First-principles data

ordered Hf0.25Zr0.75S2 in Pm by HSE06+D3(BJ) → V/N 21.6 A^3/atom
Cu4 Sn1 Zr1 in F-43m by MACE-MPA-0 (machine-learned potential) (remark: doubtful: the cell is unstable against strain in DFT) → G_VRH 15.24 GPa, VRH-averaged elastic modulus E 43.49 GPa, second-order elastic constant C11 112.0 GPa, second-order elastic constant C12 92.96 GPa, second-order elastic constant C44 20.93 GPa, Voigt-Reuss-Hill Poisson ratio ν_VRH 0.427
Ga3Pt2 in P-3m1 by rSCAN → ΔEf -0.64 eV per atom
Ti2RhPtGe2 in P-6m2 by OFR2 → V/N 14.8 A^3/atom
Rb2ThSnS4 in P2/m by vdW-DF-cx (remark: doubtful: it includes the strain energy of another functional's geometry) → ΔEf -1.50 eV per atom
Cs2NaInI4 in P2/m, +2% biaxial strain in the (001) plane by rVV10 → calculated minimum direct energy gap 2.746 eV
In3 Ti4 in P6/mmm by HSE06 hybrid DFT → ΔEf -0.03 eV per atom
Ge1 O7 Si1 Sn1 Zr1 in P1 by TASK (remark: doubtful) → hole effective mass mh* harmonically averaged over directions 2.215 m0
Ag1 Sr4 in Pm-3m by PET-OMat-S (machine-learned potential) → ΔEf -0.09 eV per atom
In2 Pd1 in I4/mcm, +1.6% (100) biaxial strain by HSE06 hybrid DFT → density of states within about 0.2 eV of the Fermi energy 0.318 states/eV per atom
Ba2 N2 Te1 in C2/m by r2SCAN meta-GGA → density of states within about 0.2 eV of the Fermi energy 0.473 states/eV per atom
K1 S1 Se1 Y1 in R3m by GGA-PBEsol → K0 43 GPa
Al3 Cu1 Ru2 in Cmmm by PET-OMAD-S (machine-learned potential) → ΔEf -0.62 eV per atom
W2C (tungsten hemicarbide) in Pnnm by r2SCAN+D3(BJ)+SOC → calculated bandgap energy 0.00 eV [experiment: W2C (orthorhombic, Pbcn): band gap = 0 eV (metallic, no gap)]
As1 Ga3 In1 Sb3 in Pmm2, +1.5% axial strain in the [100] direction by r2SCAN meta-GGA → energy difference ΔE with respect to the unstrained lattice 1.607 meV per atom, σ_uniaxial (tensile > 0) 1.125 GPa
AgIrS2 in P-3m1 by rev-vdW-DF2 (remark: without LO-TO splitting) → maximum zone-center phonon frequency (no LO-TO splitting) 323 cm⁻¹